TaNbC2 (space group R-3m), -1.5% biaxial strain in the (0001) plane by PET-OMat-S (machine-learned potential) => energy relative to the unstrained cell 8.405 meV/atom, mean in-plane stress, positive in tension -8.162 GPa
GeSi3 (space group P2/m), +0.8% biaxial strain in the (001) plane by Tersoff (force field) => energy relative to the unstrained cell 1.539 meV/atom, mean in-plane stress, positive in tension 1.476 GPa
KLaNb2O6 (space group P4/mmm), +1% biaxial strain in the (100) plane by MACE-MPA-0 (machine-learned potential) => energy relative to the unstrained cell 2.900 meV/atom, mean in-plane stress, positive in tension 3.372 GPa
WO3 (space group Pm-3m), -4.5% uniaxial strain along [001], other dimensions held by SevenNet-l3i5 (machine-learned potential) => energy relative to the unstrained cell 61.87 meV/atom, uniaxial stress, positive in tension -32.70 GPa
Ni4Pt4GeSi7 (space group Pm), -3.6% (001) biaxial strain, out-of-plane dimension fixed by SevenNet-0 (machine-learned potential) => energy relative to the unstrained cell 42.43 meV/atom, mean in-plane stress, positive in tension -14.62 GPa
WZn4O7 (space group F-43m), under biaxial strain of +2% in the (111) plane by SCAN (remark: doubtful: it includes the strain energy of another functional's geometry) => energy relative to the unstrained cell -4.887 meV/atom
HfSiC2 (space group P3m1), under biaxial strain of -1.5% in the (11-20) plane by DFT (r2SCAN) => energy relative to the unstrained cell 6.652 meV/atom, mean in-plane stress, positive in tension -5.434 GPa
indium(III) oxide (In2O3) (space group C2/m), under biaxial strain of +1% in the (100) plane by PET-OMAD-S+D3(BJ) (machine-learned potential) => energy relative to the unstrained cell 1.966 meV/atom, mean in-plane stress, positive in tension 2.392 GPa
Ni3Pb2S2 (space group R-3m), +3% biaxial strain in the (0001) plane by DFT (LDA) (remark: doubtful) => energy relative to the unstrained cell 12.64 meV/atom
GaIn5NAs5 (space group Cm), -0.75% [001] uniaxial strain by PET-OMat-S (machine-learned potential) => energy relative to the unstrained cell 0.252 meV/atom, uniaxial stress, positive in tension -0.417 GPa
BaH2Cu3V2O10 (space group C2/m), under biaxial strain of +2% in the (010) plane by PET-MAD-S 1.6 (machine-learned potential) => energy relative to the unstrained cell 4.002 meV/atom, mean in-plane stress, positive in tension 2.647 GPa
tungsten carbide (WC) (space group P63mc), under biaxial strain of +1.2% in the (0001) plane by MACE-MPA-0 (machine-learned potential) => energy relative to the unstrained cell 6.061 meV/atom, mean in-plane stress, positive in tension 6.531 GPa
Ga3In5P3Sb5 (space group Pm), under biaxial strain of +1.2% in the (100) plane by PET-OMAD-S (machine-learned potential) => energy relative to the unstrained cell 2.033 meV/atom, mean in-plane stress, positive in tension 0.931 GPa
MoWCd2O8 (space group P2), -1.2% [001] uniaxial strain by PBE+rVV10L => energy relative to the unstrained cell 0.818 meV/atom, uniaxial stress, positive in tension -1.615 GPa
Zn2Cd2HgS5 (space group R3m), under biaxial strain of +1% in the (0001) plane by Stillinger-Weber (force field) => energy relative to the unstrained cell 2.057 meV/atom, mean in-plane stress, positive in tension 1.415 GPa
Pb4S3Se (space group Pmmm), -3.6% (001) biaxial strain, out-of-plane dimension fixed by DFT (r2SCAN) => energy relative to the unstrained cell 32.57 meV/atom, mean in-plane stress, positive in tension -5.701 GPa
TaLi7O6 (space group R3), -1.5% [0001] uniaxial strain by MACE-MPA-0 (machine-learned potential) => energy relative to the unstrained cell 0.939 meV/atom, uniaxial stress, positive in tension -2.078 GPa
rock-salt InSb (space group Fm-3m), -0.5% uniaxial strain along [111] by PET-MAD-S 1.6 (machine-learned potential) => energy relative to the unstrained cell 0.108 meV/atom, uniaxial stress, positive in tension -0.235 GPa
V2Nb2CN3 (space group Cm), -3% [001] uniaxial strain by PET-OMAD-S (machine-learned potential) => energy relative to the unstrained cell 9.965 meV/atom, uniaxial stress, positive in tension -10.86 GPa
AlGaSc3N5 (space group I4mm), under biaxial strain of +1.5% in the (001) plane by MACE-MPA-0+D3(BJ) (machine-learned potential) => energy relative to the unstrained cell 5.300 meV/atom, mean in-plane stress, positive in tension 5.249 GPa
TaNb2TiO8 (space group Pm), under biaxial strain of +1.2% in the (010) plane by SevenNet-0 (machine-learned potential) => energy relative to the unstrained cell 3.082 meV/atom, mean in-plane stress, positive in tension 3.477 GPa
AsSbSTe2, sheet, -1% biaxial strain in its plane by MACE-MPA-0 (machine-learned potential) => energy relative to the unstrained cell 1.484 meV/atom, mean in-plane stress, positive in tension -0.830 N/m
W2Mo2S7Se (space group Pm), -1% uniaxial strain along [010] by PET-OMAD-S+D3(BJ) (machine-learned potential) => energy relative to the unstrained cell 1.271 meV/atom, uniaxial stress, positive in tension -2.382 GPa
CuNbO3 (space group R-3c), -2.4% uniaxial strain along [1-100] by PET-OMat-S (machine-learned potential) => energy relative to the unstrained cell 3.320 meV/atom, uniaxial stress, positive in tension -3.923 GPa